First-principles data

According to r²SCAN+rVV10, a substrate-free Hf0.5Zr0.5O2 film 3 cation layers thick, cut parallel to the (112) plane of the tetragonal P42/nmc crystal (indexed on a 3.6 × 3.6 × 5.2 Å cell, Hf and Zr in alternate planes, bare, held to its symmetry) (remark: not checked against measurements; keeps its phase only while its symmetry is held) has a mean bond length of O bound to 2 cations (at the surface) of 2.02 Å and a mean Bader charge of O bound to 2 cations (at the surface) of -1.27 e.
At the r²SCAN+rVV10 level, a free-standing (011) film of 6 cation layers cut from polar orthorhombic (Pca21) ZrO2 (polar axis c, with 1 × (OH⁻ added on the positive face and H⁺ added on the negative face) per 38 Å² cell) (remark: not checked against measurements) shows a mean bond length of O bound to 2 cations (at the polarization's positive face) of 1.99 Å, a mean Bader charge of O bound to 2 cations (at the polarization's positive face) of -1.26 e, a mean bond length of O bound to 3 cations (at the polarization's positive face) of 2.11 Å, a mean Bader charge of O bound to 3 cations (at the polarization's positive face) of -1.30 e, a mean bond length of OH bound to 1 cation (at the polarization's positive face) of 1.94 Å and a mean Bader charge of OH bound to 1 cation (at the polarization's positive face) of -0.64 e.
At the r²SCAN+rVV10 level, a free-standing (100) film of 6 cation layers cut from polar orthorhombic (Pca21) HfO2 (polar axis c, 2×1 cell, bare) (remark: not checked against measurements) shows a mean bond length of O bound to 2 cations (at the surface) of 2.01 Å, a mean Bader charge of O bound to 2 cations (at the surface) of -1.27 e, a mean bond length of O bound to 3 cations (at the surface) of 2.07 Å, a mean Bader charge of O bound to 3 cations (at the surface) of -1.30 e, a mean bond length of O bound to 4 cations (at the surface) of 2.22 Å and a mean Bader charge of O bound to 4 cations (at the surface) of -1.34 e.
At the r²SCAN+rVV10 level, a freestanding (10-10)-oriented α-Al2O3 (corundum structure, R-3c) film 9 cation layers thick (indexed on a 4.8 × 4.8 × 13.0 Å cell, bare) (remark: not checked against measurements) shows a mean bond length of O bound to 2 cations (at the surface) of 1.76 Å, a mean Bader charge of O bound to 2 cations (at the surface) of -1.63 e, a mean bond length of O bound to 3 cations (at the surface) of 1.88 Å and a mean Bader charge of O bound to 3 cations (at the surface) of -1.66 e.
According to r²SCAN+rVV10, a free-standing rutile (P42/mnm) GeO2(100) slab with 4 cation layers (bare) (remark: not checked against measurements) has a mean bond length of O bound to 2 cations (at the surface) of 1.81 Å, a mean Bader charge of O bound to 2 cations (at the surface) of -1.17 e, a mean bond length of O bound to 3 cations (at the surface) of 1.93 Å and a mean Bader charge of O bound to 3 cations (at the surface) of -1.27 e.